AlTa2C MAX phase (biaxial ε_∥ = +2.4%, (10-10) plane) was studied in r²SCAN, where its volume per atom equals 14.7 Å³ per atom.
LaGeTaO6 (P-31c) was studied in MVS (remark: doubtful), where its hole effective mass m_h* harmonically averaged over directions equals 4.986 m_e.
Within optB86b-vdW, Pb4Ir2Pt2C3N (Fmmm) is found to have an electronic density of states near the Fermi level (within about 0.4 eV) of 0.391 states/eV per atom.
Within SevenNet-l3i5 (machine-learned potential), TiZrSr2N4 (P4mm) (remark: without LO-TO splitting) is found to have a top zone-centre optical mode of 771 cm-1.
AlCuPt2 (P4/mmm) was studied in HSE12, where its volume per atom equals 13.7 Å³ per atom.
Within PET-MAD-S 1.6 (machine-learned potential), OsScLa (P4/nmm) (remark: doubtful: it relaxed to a cell whose proportions differ from the given one's by over 8%) is found to have a wavenumber of the lowest-lying optical phonon at the Brillouin zone centre (negative if imaginary) of 49.39 cm-1.
Within N12, Zn2NiCo3Sc6 (I4mm) is found to have a volume per atom of 15.9 Å³ per atom.
Within GGA-PBEsol, ScHfZnSn (P4mm) is found to have a room-temperature resistivity of 69.7 μΩ cm.
Al5Cu4Ru (P4/m) was studied in r²SCAN, where its density equals 6.282 g cm⁻³, its mean NN distance equals 2.555 Å, its lattice parameter a equals 6.530 Å, its c-axis lattice parameter equals 3.038 Å and its avg. NN distance at the Ru site (8 neighbors) equals 2.555 Å.
Within GGA-PBEsol, Ta3Pt (Pm-3n) is found to have a Voigt–Reuss–Hill shear modulus of 104.3 GPa, an E_Hill of 273.7 GPa, a C11 of 464.3 GPa, a C12 of 131.9 GPa, a C44 of 75.64 GPa and a Poisson's ratio from the Hill-averaged bulk and shear moduli of 0.312.
Within GGA-PBEsol, La2N (P4/mmm) is found to have an enthalpy of formation of -0.90 eV per atom.
Within r²SCAN, Zn2BeHg2MgS6 (Cm) is found to have an average electron effective mass of 0.21 m_e.